Simulation summary

Task: estimate the DFT-r2SCAN result for monoclinic Pb5CdSe6 (No. 12).
Answer: mh* (harmonic average over directions) 0.471 m₀, isotropic shear modulus μ (Hill approximation) 25.36 GPa, VRH-averaged elastic modulus E 65.23 GPa, maximum zone-centre vibrational frequency of the computational cell 151.1 1/cm, PbSe–CdSe mixing energy (Fm-3m endmembers as reference) 10.11 meV atom⁻¹ and polycrystalline Poisson's ratio ν (Hill average) 0.286

Q: What does rVV10 give for monoclinic ordered Sn0.5Ge0.5S (No. 6) (remark: doubtful: the gap is so narrow that the bands may be inverted)?
A: The mh* (harmonic average over directions) is 0.310 m₀.